Simulation summary

When a Pd_i center in zinc-blende BP (No. 216) is calculated with r2SCAN with HSE06 band edges (remark: a lower state may be missing; a further charge may be stable), the maximum stable charge state is 1 e and the lowest stable defect charge state is 0.00 e.

When Nb on Si's site in β-Si3N4 (P63/m) is calculated with DFT-HSE06 (remark: this method missed its lab check), the maximum stable charge state is 1 e.

When a Pd_Sb center in stibnite (Sb2S3) (substitutional on Wyckoff letter c (multiplicity 4), sulfur coordination number 5, mean neighbour distance 2.70 Å) is calculated with DD-RSH-CAM (remark: a further charge may be stable), the maximum stable charge state is 1 e and the lowest stable defect charge state is -3 e.

We ran DD-RSH-CAM on a Bi_Mg center in ordered Mg0.5Zn0.5Se (No. 115) (chemically ordered alloy) (remark: a lower state may be missing; a further charge may be stable) and found that its maximum stable charge state is 1 e and its lowest stable defect charge state is -1 e.

We ran DFT-HSE06 on a Ru_i center in ordered ZnSe0.25S0.75 (No. 215) (chemically ordered alloy) (remark: a lower state may be missing; this method missed its lab check) and found that its maximum stable charge state is 2 e and its lowest stable defect charge state is 0.00 e.

We ran r2SCAN with HSE06 band edges on a P_i center in ordered AlSb0.125As0.875 (No. 216) (chemically ordered alloy) (remark: a lower state may be missing; the guest may have taken a host atom's site; a charge may not be stable; a further charge may be stable) and found that its maximum stable charge state is 3 e.

We ran DFT-HSE06 on Ir on Sc's site in ScAl7N8 (Cm) (an ordered alloy) and found that its maximum stable charge state is 2 e.

When an Y_Ba center in rhombohedral BaTiO3 (No. 160) is calculated with DD-RSH-CAM (remark: a further charge may be stable; this method missed its lab check), the maximum stable charge state is 1 e and the lowest stable defect charge state is 0.00 e.

When a Co_Bi center in rhombohedral Bi2Se3 (No. 166) is calculated with DD-RSH-CAM (remark: a further charge may be stable; this method missed its lab check), the maximum stable charge state is 0.00 e and the lowest stable defect charge state is -1 e.

We ran r2SCAN with HSE06 band edges on an Au_i center in zinc-blende AlP (No. 216) (remark: a lower state may be missing; a further charge may be stable) and found that its maximum stable charge state is 1 e and its lowest stable defect charge state is 0.00 e.

When Ba on Sb's site in rhombohedral Sb2Te3 (R-3m) is calculated with DD-RSH-CAM (remark: this method missed its lab check), the maximum stable charge state is 0.00 e and the lowest stable defect charge state is -1 e.

We ran DFT-HSE06 on Cr on Zn's site in MgZnO2 (Pmc21) (an ordered alloy) (remark: this method missed its lab check) and found that its maximum stable charge state is 2 e and its lowest stable defect charge state is 0.00 e.

When F on O's site in Zn2SnO4 (P4122) (on the 8d site with 3 Zn + 1 Sn neighbours at a mean 2.04 Å) is calculated with r2SCAN with HSE06 band edges (remark: this method missed its lab check), the maximum stable charge state is 1 e and the lowest stable defect charge state is 0.00 e.

When a Ca_Al center in ordered AlSb0.75As0.25 (No. 215) (chemically ordered alloy) is calculated with DD-RSH-CAM (remark: this method missed its lab check), the maximum stable charge state is 0.00 e and the lowest stable defect charge state is -1 e.

We ran DD-RSH-CAM on a Mn_Al center in ordered In0.25Al0.75P (No. 215) (chemically ordered alloy) (remark: this method missed its lab check) and found that its maximum stable charge state is 1 e and its lowest stable defect charge state is -1 e.

When a W_Al center in ordered AlSb0.5As0.5 (No. 115) (chemically ordered alloy) is calculated with r2SCAN+rVV10 with HSE06 band edges, the maximum stable charge state is 1 e and the lowest stable defect charge state is 0.00 e.

When a Pd_In center in ordered In0.25Al0.75As (No. 215) (chemically ordered alloy) is calculated with r2SCAN with HSE06 band edges (remark: a charge may not be stable), the maximum stable charge state is 2 e and the lowest stable defect charge state is -3 e.

When Ni on Al's site in GaAl3P4 (P-43m) (an ordered alloy) is calculated with DD-RSH-CAM (remark: this method missed its lab check), the maximum stable charge state is 0.00 e and the lowest stable defect charge state is -1 e.

We ran r2SCAN+rVV10 with HSE06 band edges on a Co_i center in 2H-MoSe2 (remark: a lower state may be missing) and found that its maximum stable charge state is 1 e and its lowest stable defect charge state is -1 e.

When La on Zr's site in ZrSiO4 (I41/amd) is calculated with r2SCAN with HSE06 band edges (remark: a further charge may be stable; this method missed its lab check), the maximum stable charge state is 0.00 e and the lowest stable defect charge state is -1 e.

When Ca on In's site in InAlP2 (P-4m2) is calculated with DFT-HSE06 (remark: a further charge may be stable; not checked against measurements), the maximum stable charge state is 0.00 e and the lowest stable defect charge state is -1 e.

When interstitial Li in YAG (Y3Al5O12) (Ia-3d) is calculated with DD-RSH-CAM (remark: a lower state may be missing; a further charge may be stable; this method missed its lab check), the maximum stable charge state is 1 e and the lowest stable defect charge state is 0.00 e.

When interstitial Pt in HfZrO4 (P-1) (an ordered alloy) is calculated with DFT-HSE06 (remark: a further charge may be stable; a lower state may be missing; this method missed its lab check), the maximum stable charge state is 4 e and the lowest stable defect charge state is -2 e.

When Bi on Cd's site in zinc-blende CdS (F-43m) is calculated with DFT-HSE06 (remark: a further charge may be stable), the maximum stable charge state is 1 e and the lowest stable defect charge state is 0.00 e.